Pb2SSe (space group R-3m) was studied in r2SCAN, where its enthalpy of formation equals -0.68 eV atom⁻¹.
Al$_{6}$Cu$_{4}$IrNi (space group P4mm) was studied in PBEsol, where its enthalpy of formation equals -0.40 eV atom⁻¹.
NaLiVF6 (space group P312) was studied in OFR2 (remark: doubtful: it includes the strain energy of another functional's geometry), where its enthalpy of formation equals -2.88 eV atom⁻¹.
Pd5CuCd4 (space group P4/mmm) was studied in PBEsol, where its enthalpy of formation equals -0.36 eV atom⁻¹.